Calculated properties

| Formula | Case | Functional | Remark | Result |
|---|---|---|---|---|
| a shorted capacitor of wurtzite AlN (0001) between Al(111) electrodes | 8 cation planes thick, fcc Al strained to fit the film, abrupt single-domain model, polarized from bottom to top, with one N vacancy in the outermost layer at the top interface, one per 58 Å², neutral cell | LDA on r2SCAN+rVV10 geometries | not checked against measurements; an electrode reconstructed | ΔE_vac (ref. N2, 0 K, uncorrected) 4.44 eV |
| short-circuited metal-insulator-metal stack (metal: Pt(111), insulator: wurtzite Al0.67Sc0.33N(0001)) | 8 cation planes thick, ordered alloy with zigzag chains of the rarer cation, fcc Pt strained to fit the film, abrupt single-domain model, polarized from bottom to top, with one N vacancy in the layer of cation plane 4 from the bottom, one per 55 Å², neutral cell | RPBE on r2SCAN+rVV10 geometries | not checked against measurements | ΔE_vac (ref. N2, 0 K, uncorrected) 3.11 eV |
| ferroelectric orthorhombic (Pca2_1) Hf0.5Zr0.5O2(111) sandwiched between short-circuited Pt(111) electrodes | 6 cation planes thick, ordered alloy, fcc Pt strained to fit the film, abrupt single-domain model, polarization counted from cubic fluorite, polarized from bottom to top, with one O vacancy just above cation plane 1 from the bottom (by its place in the cubic fluorite), on a site that is threefold in the bulk, one per 45 Å², neutral cell | PBEsol with a finer k-mesh on r2SCAN+rVV10 geometries | not checked against measurements; an electrode reconstructed; the vacancy moved to another sort of site, and these values are for that one; includes a slide or shear of the stack | ΔE_vac (ref. O2, 0 K, uncorrected) 2.35 eV |
| ferroelectric orthorhombic (Pca2_1) Hf0.5Zr0.5O2(111) sandwiched between short-circuited Ir(111) electrodes | 6 cation planes thick, ordered alloy, fcc Ir strained to fit the film, abrupt single-domain model, polarization counted from cubic fluorite, polarized from bottom to top, with one O vacancy just under cation plane 2 from the bottom (by its place in the cubic fluorite), on a site that is threefold in the bulk, one per 45 Å², neutral cell | RPBE on r2SCAN+rVV10 geometries | not checked against measurements; includes a local reversal of the film's polarization; the defect may be spread over several sites | ΔE_vac (ref. O2, 0 K, uncorrected) 3.85 eV |